vanadium tribromide (space group P-1) by r²SCAN+U+rVV10 => avg. Bader vol. (V) 10.2 Å3, avg. Bader vol. (Br) 33.2 Å3